crystal & theory & remark & result \\
\hline
the gas-phase protolysis IrClF5 + HCl → IrCl2F4 + HF & PW6B95-D3(BJ)//ωB97X-D3(BJ) & the same calculation in ωB97M-V missed its lab check on activation energies; one step's saddle wasn't found in DFT; strong spin-orbit coupling is left out & transition-state enthalpy at 298 K (relative to the separated reactants, quartet path, step 2 of 2) 72.9 kJ/mol \\
the gas-phase protolysis RuCl2(CO)3 + N2H4 → Ru(NH2NH)Cl(CO)3 + HCl & PW6B95-D3(BJ)//ωB97X-D3(BJ) & the same calculation in ωB97M-V missed its lab check on activation energies & transition-state enthalpy at 298 K (relative to the separated reactants, singlet path, step 2 of 2) -47.0 kJ/mol \\